Simulation summary

According to scalar-relativistic CCSD(T), an isolated pair of neutral Al and Te atoms (lowest electronic state found, relative to the separate atoms) (remark: not checked against measurements) has an interaction energy at a separation of 0.6 Å of 756.1 eV, an interaction energy at a separation of 0.7 Å of 467.9 eV, an interaction energy at a separation of 0.8 Å of 286.5 eV, an interaction energy at a separation of 0.9 Å of 178.1 eV, an interaction energy at a separation of 1 Å of 114.4 eV and an interaction energy at a separation of 1.1 Å of 75.77 eV.

According to scalar-relativistic Hartree-Fock, a free pair of neutral silicon and iodine atoms (lowest electronic state found, relative to the separated-atom limit) (remark: not checked against measurements) has an interaction energy at a separation of 2 Å of 0.319 eV and an interaction energy at a separation of 2.2 Å of -1.413 eV.

At the scalar-relativistic MP2 level, a free pair of neutral aluminum and manganese atoms (lowest electronic state found, relative to the separated-atom limit) (remark: not checked against measurements) shows an interaction energy at a separation of 1.2 Å of 24.42 eV, an interaction energy at a separation of 1.3 Å of 15.96 eV, an interaction energy at a separation of 1.4 Å of 10.53 eV, an interaction energy at a separation of 1.5 Å of 8.634 eV, an interaction energy at a separation of 1.6 Å of 6.268 eV and an interaction energy at a separation of 1.8 Å of 3.322 eV.

At the scalar-relativistic Hartree-Fock level, a free pair of neutral niobium and thallium atoms (lowest electronic state found, relative to the separated-atom limit) (remark: not checked against measurements; lacks spin-orbit coupling, which matters here) shows an interaction energy at a separation of 1.8 Å of 13.65 eV, an interaction energy at a separation of 2 Å of 6.183 eV, an interaction energy at a separation of 2.2 Å of 2.497 eV, an interaction energy at a separation of 2.4 Å of 0.763 eV and an interaction energy at a separation of 2.6 Å of -0.010 eV.

At the scalar-relativistic Hartree-Fock level, an isolated pair of neutral C and O atoms (lowest electronic state found, relative to the separate atoms) (remark: not checked against measurements) shows an interaction energy at a separation of 0.05 Å of 9980.0 eV, an interaction energy at a separation of 0.07 Å of 6398.7 eV, an interaction energy at a separation of 0.1 Å of 3848.9 eV, an interaction energy at a separation of 0.125 Å of 2717.8 eV, an interaction energy at a separation of 0.15 Å of 1997.9 eV and an interaction energy at a separation of 0.2 Å of 1171.1 eV.

At the scalar-relativistic Hartree-Fock level, a free pair of neutral potassium and scandium atoms (lowest electronic state found, relative to the separated-atom limit) (remark: not checked against measurements) shows an interaction energy at a separation of 1.8 Å of 7.985 eV, an interaction energy at a separation of 2 Å of 4.858 eV, an interaction energy at a separation of 2.2 Å of 3.198 eV, an interaction energy at a separation of 2.4 Å of 2.193 eV, an interaction energy at a separation of 2.6 Å of 1.547 eV and an interaction energy at a separation of 2.8 Å of 1.109 eV.

According to scalar-relativistic Hartree-Fock, an isolated pair of neutral Co and Pt atoms (lowest electronic state found, relative to the separate atoms) (remark: not checked against measurements; lacks spin-orbit coupling, which matters here) has an interaction energy at a separation of 1.6 Å of 11.25 eV, an interaction energy at a separation of 1.8 Å of 4.394 eV and an interaction energy at a separation of 2 Å of 1.281 eV.

According to scalar-relativistic LDA, a free pair of neutral boron and cadmium atoms (lowest electronic state found, relative to the separated-atom limit) (remark: not checked against measurements) has an interaction energy at a separation of 0.9 Å of 63.63 eV, an interaction energy at a separation of 1 Å of 40.17 eV, an interaction energy at a separation of 1.1 Å of 25.95 eV, an interaction energy at a separation of 1.2 Å of 16.87 eV, an interaction energy at a separation of 1.3 Å of 10.91 eV and an interaction energy at a separation of 1.4 Å of 6.878 eV.

At the scalar-relativistic ωB97M-V level, a free pair of neutral nitrogen and silver atoms (lowest electronic state found, relative to the separated-atom limit) (remark: not checked against measurements) shows an interaction energy at a separation of 1 Å of 43.96 eV, an interaction energy at a separation of 1.1 Å of 26.91 eV, an interaction energy at a separation of 1.2 Å of 16.29 eV, an interaction energy at a separation of 1.3 Å of 9.600 eV, an interaction energy at a separation of 1.4 Å of 5.360 eV and an interaction energy at a separation of 1.5 Å of 2.667 eV.

At the scalar-relativistic PBE0 level, an isolated pair of neutral P and Bi atoms (lowest electronic state found, relative to the separate atoms) (remark: not checked against measurements) shows an interaction energy at a separation of 0.7 Å of 628.3 eV, an interaction energy at a separation of 0.8 Å of 384.3 eV and an interaction energy at a separation of 0.9 Å of 240.1 eV.

At the scalar-relativistic LDA level, a free pair of neutral gold and mercury atoms (lowest electronic state found, relative to the separated-atom limit) (remark: not checked against measurements) shows an interaction energy at a separation of 1 Å of 375.2 eV, an interaction energy at a separation of 1.1 Å of 241.5 eV, an interaction energy at a separation of 1.2 Å of 156.8 eV, an interaction energy at a separation of 1.3 Å of 102.0 eV, an interaction energy at a separation of 1.4 Å of 66.70 eV and an interaction energy at a separation of 1.5 Å of 43.15 eV.

At the scalar-relativistic MP2 level, a free pair of neutral manganese and niobium atoms (lowest electronic state found, relative to the separated-atom limit) (remark: not checked against measurements; far from CCSD(T), as second order isn't enough) shows an interaction energy at a separation of 1.8 Å of 0.794 eV.